Computed values

DFT-PBEsol run on MnFe3 in P4/mmm finished: density of states within about 0.2 eV of the Fermi level = 1.028 states/eV per atom, mean Fermi velocity = 2.501 10⁵ m/s, spin polarisation near the Fermi level = 41.96 %, largest spin moment on one atom = 2.263 μB